With r²SCAN, we obtain for ordered Cd₀.₅Zn₀.₅Pd (#225) a DOS near E_F (about ±0.2 eV) of 0.383 states/eV per atom and a mean Fermi velocity ⟨v_F⟩ of 8.461 10⁵ m/s. Calculations on La₂Ir₄GeSi₃ (#115) (-1.2% (001) biaxial strain) with PBEsol (remark: doubtful) yield a DOS near E_F (about ±0.2 eV) of 0.579 states/eV per atom.